When the wurtzite zinc oxide (10$\bar{1}$0) surface (5.7 Å film) is calculated with optB88-vdW, the surface energy is 1.25 J/m2.
When TiVO$_{4}$ (I$\bar{4}$m2, tetragonal) is calculated with r2SCAN (remark: doubtful: it includes the strain energy of another functional's geometry), the formation energy is -2.92 eV/atom.
We ran PBEsol on MgGeNSb (P3m1, trigonal) and found that its lattice constant a is 3.789 Å and its lattice constant c is 6.586 Å.
We ran AM05 on a neutral vacancy ($\mathrm{V_{Al}}$) in face-centered cubic aluminum (36-atom cell, from the pure elements) (remark: doubtful: it includes the strain energy of another functional's geometry) and found that its formation energy is 0.87 eV. In experiments on Al (fcc, Fm-3m), the vacancy formation energy is 0.68 eV (muon trapping).